Simulation summary

Q: What does SevenNet-0 (machine-learned potential) give for Zr$_4$ZnInN$_2$ (P-6m2)?
A: The shear modulus (Hill average) is 42.20 GPa, the Young's modulus (Hill average) is 114.1 GPa, the elastic constant C11 is 183.6 GPa, the elastic constant C12 is 94.06 GPa, the elastic constant C13 is 109.1 GPa and the elastic constant C33 is 168.1 GPa.

Task: estimate the PET-OMAD-S (machine-learned potential) result for BaMgCu2V2O8 (P-3).
Answer: shear modulus (Hill average) 40.62 GPa, Young's modulus (Hill average) 108.3 GPa, elastic constant C11 178.6 GPa, elastic constant C12 101.3 GPa, elastic constant C13 71.36 GPa and elastic constant C33 144.2 GPa

Task: estimate the PET-OMAD-S (machine-learned potential) result for MgCd4Se5 (I-4).
Answer: shear modulus (Hill average) 13.97 GPa, Young's modulus (Hill average) 38.29 GPa, elastic constant C11 64.36 GPa, elastic constant C12 39.59 GPa, elastic constant C13 44.08 GPa and elastic constant C33 59.63 GPa

Q: What does PET-OMAD-S (machine-learned potential) give for IrRh (R-3m)?
A: The shear modulus (Hill average) is 220.1 GPa, the Young's modulus (Hill average) is 541.7 GPa, the elastic constant C11 is 649.9 GPa, the elastic constant C12 is 192.8 GPa, the elastic constant C13 is 171.3 GPa and the elastic constant C33 is 648.3 GPa.

Task: estimate the PET-MAD-S 1.6 (machine-learned potential) result for Sr$_2$SbSnP (P2$_1$/m).
Answer: shear modulus (Hill average) 14.40 GPa, Young's modulus (Hill average) 37.96 GPa, Poisson's ratio (Hill average) 0.318, longitudinal speed of sound in a polycrystal 3.501 km/s, transverse speed of sound in a polycrystal 1.807 km/s and elastic Debye temperature 186.6 K

Task: estimate the PET-OMat-S (machine-learned potential) result for In$_6$P$_2$AsSb$_3$ (P3m1).
Answer: shear modulus (Hill average) 20.71 GPa, Young's modulus (Hill average) 53.44 GPa, elastic constant C11 72.08 GPa, elastic constant C12 28.16 GPa, elastic constant C13 24.46 GPa and elastic constant C33 83.59 GPa

Q: What does MACE-MPA-0 (machine-learned potential) give for La$_4$Ni$_3$PtSi$_4$ (C2)?
A: The shear modulus (Hill average) is 30.51 GPa, the Young's modulus (Hill average) is 81.26 GPa, the highest zone-centre vibration of the computed cell is 285.6 cm⁻¹, the energy of mixing from LaNiSi and LaPtSi in the I41md structure is 0.296 meV/atom, the Poisson's ratio (Hill average) is 0.332 and the longitudinal speed of sound in a polycrystal is 4.211 km/s.

Task: estimate the MACE-MPA-0 (machine-learned potential) result for ordered Ba$_{0.25}$Ca$_{0.75}$Se (P6$_3$/mmc).
Answer: shear modulus (Hill average) 28.19 GPa, Young's modulus (Hill average) 70.10 GPa, elastic constant C11 80.05 GPa, elastic constant C12 28.03 GPa, elastic constant C13 27.79 GPa and elastic constant C33 82.73 GPa

Task: estimate the DFT (PBEsol) result for K$_2$PdF$_3$Cl (Amm2).
Answer: shear modulus (Hill average) 11.07 GPa, Young's modulus (Hill average) 28.18 GPa, Poisson's ratio (Hill average) 0.273, longitudinal speed of sound in a polycrystal 3.261 km/s and transverse speed of sound in a polycrystal 1.821 km/s

Q: What does EAM (force field) give for Ti$_2$MoNi (P4/mmm)?
A: The shear modulus (Hill average) is 59.96 GPa, the Young's modulus (Hill average) is 157.3 GPa, the elastic constant C11 is 199.7 GPa, the elastic constant C12 is 112.6 GPa, the elastic constant C13 is 117.7 GPa and the elastic constant C33 is 164.9 GPa.

Task: estimate the PET-OMAD-S (machine-learned potential) result for KAg$_2$Cu$_3$P$_2$ (R-3m).
Answer: shear modulus (Hill average) 20.29 GPa, Young's modulus (Hill average) 49.82 GPa, elastic constant C11 102.7 GPa, elastic constant C12 41.60 GPa, elastic constant C13 17.48 GPa and elastic constant C33 19.10 GPa

Task: estimate the MACE-MPA-0 (machine-learned potential) result for Sc$_3$AlN (P6$_3$/mmc).
Answer: shear modulus (Hill average) 43.07 GPa, Young's modulus (Hill average) 108.2 GPa, elastic constant C11 166.2 GPa, elastic constant C12 39.46 GPa, elastic constant C13 14.74 GPa and elastic constant C33 197.0 GPa
As measured, Sc3AlN (cubic, Pm-3m) has a Young's modulus of 249 GPa.